hydroxylated (101) face of α-cristobalite SiO$_2$ with 4.9 OH nm⁻² present as single silanols, band of the Si-O stretch of OH bonded to Si (mixed with the bend of OH bonded to Si; motion of the slab's own bonds; the 2nd highest in wavenumber of 3 such; one mode per cell) at the reacting site after the step O-HfBr3* + H → O-HfBr2* + HBr (earlier: HfBr4 binds at O-H and loses Br as HBr), simulation cell of 1.6 nm²
functional: rev-vdW-DF2
remark: the product may have lower forms
average bond length for the stretching mode: 1.645 Å